Task: estimate the GW (G0W0@r2SCAN) result for O₆Sb₂SnSr in R3 (uniaxial strain ε = +3% along [0001]).
Answer: calculated band gap 4.76 eV

Q: What does HSE06+BSE give for O₆PbSnTi₂ in I4mm?
A: The binding energy of the lowest direct exciton is 0.419 eV, the energy of the lowest bright exciton is 2.882 eV and the refractive index at 589 nm with excitons is 2.603.

Task: estimate the r²SCAN result for rhombohedral Ca3SiO5 in R3m (-1.2% biaxial strain in the (10-10) plane).
Answer: energy relative to the unstrained cell 2.421 meV/atom and mean in-plane stress, positive in tension -2.417 GPa

Task: estimate the LDA result for B₂S₆SnTi in R3̄ (+1% biaxial (0001) strain at constant perpendicular cell length).
Answer: energy relative to the unstrained cell 1.589 meV/atom and mean in-plane stress, positive in tension 1.683 GPa

Task: estimate the MACE-MPA-0 (machine-learned potential) result for MgS₂Se₂Zn₃ in R3̄m.
Answer: lowest optical phonon at the zone centre (negative if imaginary) 39.36 cm⁻¹

Task: estimate the HSEsol result for Ga₄NSb₃ in Pmm2.
Answer: volume 22.8 Å³/atom

Task: estimate the LDA result for BaCaHf₂O₆ in Imm2 (remark: doubtful: it includes the strain energy of another functional's geometry).
Answer: energy of formation -3.78 eV/atom

Q: What does LDA give for AsIr₂SbSe₂ in P2₁?
A: The mean electron mass is 0.36 m_e.

Q: What does HSE06 give for CaGeSi in Imma?
A: The volume is 19.9 Å³/atom.

Task: estimate the GGA-PBEsol result for CsIO₄ in F4̄3m.
Answer: mean electron mass 0.63 m_e

Q: What does LDA give for ordered Mg₀.₅Cd₀.₅O in Pmmn?
A: The calculated band gap is 1.04 eV.

Q: What does GGA-PBEsol give for AlLuO₆Y₂ in R3̄ (-1% (101̄0) biaxial strain)?
A: The calculated smallest direct gap is 4.055 eV.

Task: estimate the r²SCAN result for In3BAs3Sb in Pmm2.
Answer: volume 25.6 Å³/atom

Q: What does GGA-PBEsol give for Fe₂Hf₃Ni in P4/mmm (uniaxial strain ∥ [100]: +3%, transverse dimensions constant)?
A: The lowest optical phonon at the zone centre (negative if imaginary) is 58.14 cm⁻¹.

Q: What does PET-OMat-S (machine-learned potential) give for MgY2GeO6 in R-3?
A: The lowest optical phonon at the zone centre (negative if imaginary) is 102.3 cm⁻¹.

Task: estimate the HLE16 result for OSb₂Se₂ in C2/m (remark: doubtful).
Answer: hole mass (harmonic mean over directions) 1.032 m_e